Simulation summary

SrY2Se3 (Immm, #71) by r²SCAN+rVV10 -> L* 54, color coordinate a* 31, color parameter b* 38, chroma C* 50
Ba2ZnGa3Sn4 (P-4m2) by r2SCAN -> L* 82, color coordinate a* -3, color parameter b* 0.00, chroma C* 3